When a defect pair of a chlorine substitutional on oxygen and a magnesium substitutional on gallium in β-Ga2O3 (most favourable atomic arrangement for each defect charge) is calculated with HSEsol (remark: not checked against measurements), the Ω_rel for q = +1 with E_F at the valence-band maximum is 12.9 Å³ and the relaxation volume for q = +1, E_F at the CBM is 20.1 Å³.
We ran DD-r2SCAN on Ni on Al's site in rhombohedral LaAlO3 [R-3c] (in its lowest form at each charge) (remark: rough, as the host's stress is far from linear; not checked against measurements) and found that its Ω_rel for q = +1 with E_F at the valence-band maximum is -1.1 Å³, its relaxation volume for q = +1, E_F at the CBM is -2.4 Å³, its rate of change of the formation energy with equibiaxial tensile strain in (001), charge +1, Fermi level at the top of the valence band is 17 meV/% and its dE_f/dε (uniaxial stress ∥ [100], tensile ε > 0, q = +1, E_F = E_VBM) is 4 meV/%.
We ran r2SCAN on a defect pair of antisite silicon on the carbon sublattice and the carbon vacancy in 4H-SiC [#186] (most favourable atomic arrangement for each defect charge) (remark: not checked against measurements) and found that its Ω_rel for q = +2 with E_F at the valence-band maximum is 14.6 Å³, its relaxation volume for q = +2, E_F at the CBM is 15.4 Å³, its rate of change of the formation energy with equibiaxial tensile strain in (001), charge +2, Fermi level at the top of the valence band is -369 meV/%, its dE_f/dε for uniaxial stress ∥ [100] (ε > 0 in tension, q = +2, E_F = E_VBM, min. over orientations) is -206 meV/% and its max ∂E_form/∂ε for [100] uniaxial stress, tension positive, maximum taken over orientations, charge state q = +2, ε_F = VBM is -74 meV/%.
When a defect pair of a chlorine substitutional on oxygen and a niobium substitutional on zirconium in monoclinic ZrO2 (most favourable atomic arrangement for each defect charge) is calculated with DD-r2SCAN (remark: not checked against measurements), the Ω_rel for q = +1 with E_F at the valence-band maximum is -1.3 Å³ and the relaxation volume for q = +1, E_F at the CBM is -1.0 Å³.